Simulation summary

Task: estimate the r²SCAN+U result for Fe10O11 (P-1).
Answer: E_f -1.47 eV per atom

Q: What does DFT (r2SCAN) give for KCuPaS4 (P2_1/m)?
A: The E_f is -1.35 eV per atom.

Task: estimate the r²SCAN+rVV10 result for PdSeS (P3m1).
Answer: E_f -0.28 eV per atom

Q: What does DFT (r2SCAN) give for Sc6Ni16Ge7 (Fm-3m)?
A: The E_f is -0.60 eV per atom.

Q: What does DFT (r2SCAN) give for Y2Zr3Ir2 (C2/m)?
A: The E_f is -0.63 eV per atom.

Q: What does DFT (r2SCAN) give for K3Sr2IrO6 (C2/m)?
A: The E_f is -1.88 eV per atom.

Q: What does DFT (r2SCAN) give for V12NiGa3 (Pmmm)?
A: The E_f is -0.22 eV per atom.

Q: What does DFT (r2SCAN) give for Au4Sn5Bi (Immm)?
A: The E_f is -0.01 eV per atom.

Task: estimate the DFT (r2SCAN) result for V2Cr3Ge (P6_3/mmc).
Answer: E_f 0.01 eV per atom

Q: What does DFT (r2SCAN) give for Sc2ReSi2 (P4/mbm)?
A: The E_f is -0.76 eV per atom.

Task: estimate the DFT (r2SCAN) result for GaAlGe (Pnma).
Answer: E_f 0.13 eV per atom

Task: estimate the r²SCAN+rVV10 result for KGdCl4 (P-1).
Answer: E_f -2.58 eV per atom

Task: estimate the DFT (r2SCAN) result for WTeO6 (Fm-3m).
Answer: E_f -1.56 eV per atom

Task: estimate the r²SCAN+rVV10 result for Cs2TlBr5 (Pnma).
Answer: E_f -1.38 eV per atom

Task: estimate the r²SCAN+rVV10 result for Cs3PrNd2Te6 (C2/m).
Answer: E_f -1.69 eV per atom

Task: estimate the DFT (r2SCAN) result for SmAu2Si2 (I4/mmm).
Answer: E_f -0.65 eV per atom

In experiments on La2Se3 (I-43d), the formation enthalpy is -1.93 eV/atom (298 K).
Q: What does r²SCAN+rVV10 give for La2Se3 (P2_1/m)?
A: The E_f is -2.28 eV per atom.

Q: What does DFT (r2SCAN) give for RhCuAuZn (Pmmm)?
A: The E_f is -0.21 eV per atom.

Task: estimate the r²SCAN+rVV10 result for C10H14B2Cl4N2O4Pt (P-1).
Answer: E_f -0.57 eV per atom

Task: estimate the r²SCAN+U result for Cs2NiAtO6 (C2/m).
Answer: E_f -0.95 eV per atom

Task: estimate the DFT (r2SCAN) result for PdPtIn (C2/m).
Answer: E_f -0.52 eV per atom

Q: What does DFT (r2SCAN) give for ScV3Ru4 (P4/mmm)?
A: The E_f is -0.39 eV per atom.

Q: What does r²SCAN+rVV10 give for Ca(XeF2)4(AsF6)2 (P2_1)?
A: The E_f is -1.84 eV per atom.

Task: estimate the DFT (r2SCAN) result for Ca2Pt4GaGe3 (P-4m2).
Answer: E_f -0.87 eV per atom